DFT results

Q: What does rVV10 give for AlN3ScY (space group Amm2, No. 38) (under 12 GPa)?
A: The computed minimum direct band gap is 0.467 eV.

Task: estimate the r²SCAN result for AgGeLa3S7 (space group P6_3, No. 173) ((0001) biaxial strain, ε = +2%).
Answer: V/N 23.9 A^3/atom

Q: What does MACE-MPA-0 (machine-learned potential) give for Pd4GeSi3 (space group R3) (remark: without LO-TO splitting)?
A: The maximum zone-center phonon frequency (no LO-TO splitting) is 230 cm^-1.

Q: What does r²SCAN give for ordered MgBr1.5I0.5 (space group P3m1, No. 156) (remark: doubtful: it includes the strain energy of another functional's geometry)?
A: The formation energy is -1.72 eV atom⁻¹.

Q: What does PBE give for TaNb3W4Mo4 (space group Cm) (remark: doubtful: the k-mesh, or the interpolation on it, may be too coarse)?
A: The N(E) within ~0.4 eV of EF is 0.568 states/eV per atom.

Task: estimate the HSE06@PBE result for AlBN2 (space group P3m1, No. 156).
Answer: computed band gap 5.57 eV

Q: What does PBEsol give for Pt3Zn3Sn2 (space group P-6m2)?
A: The lattice parameter a is 6.059 Å, the unit-cell parameter c is 4.157 Å, the ρ_calc is 12.80 g/cm3, the average nearest-neighbor distance is 2.684 Å, the shortest Sn–X distance (X in the first shell) is 2.749 Å and the maximum distance from Sn to its first-shell neighbors is 3.034 Å.

Q: What does PET-OMat-S (machine-learned potential) give for MoO9W2 (space group Cmmm, No. 65) (+3.6% biaxial (001) strain at constant perpendicular cell length)?
A: The strain energy Es is 50.05 meV/atom and the half-trace of the in-plane stress tensor (compression negative) is 13.33 GPa.

Task: estimate the PET-OMat-S (machine-learned potential) result for damiaoite (In2Pt) ((001) biaxial strain, ε = -1%).
Answer: lowest optical-branch frequency at the BZ center (negative for an imaginary mode) 121.7 cm^-1

Task: estimate the PET-OMat-S (machine-learned potential) result for Mo2Nb (space group P-3m1, No. 164) ([1-100], [0001] shear strain component = +4.5%).
Answer: lowest optical-branch frequency at the BZ center (negative for an imaginary mode) 193.8 cm^-1

Experiment gives AuCl (I41/amd) a formation enthalpy of -34.7 kJ/mol (298.15 K).
Q: What does PET-MAD-S 1.6 (machine-learned potential) give for AuCl (space group I4/mmm) (remark: doubtful: it includes the strain energy of another functional's geometry)?
A: The formation energy is -0.01 eV atom⁻¹.

Task: estimate the PBE result for Fe3NPd (space group Pm-3m, No. 221).
Answer: net magnetization 1.60 μ_B/atom

Q: What does r²SCAN give for Ge4NiPd3 (space group Pm, No. 6) (under 10 GPa)?
A: The N(E) within ~0.2 eV of EF is 0.237 states/eV per atom.

Task: estimate the LDA result for YSc2GaN4 (space group P4/mmm) (on the lattice of YSc2InN4).
Answer: bulk modulus 153 GPa

Task: estimate the GFN1-xTB (tight binding) result for Si2CGe (space group Pm) (+2.4% uniaxial strain along [001]).
Answer: N(E) within ~0.2 eV of EF 0.071 states/eV per atom, strain energy Es 4.971 meV/atom and σ (uniaxial, tension positive) 3.862 GPa

Q: What does PBEsol give for O8VZr3 (space group Pm-3m, No. 221) (under 2 GPa)?
A: The net magnetization is 0.08 μ_B/atom.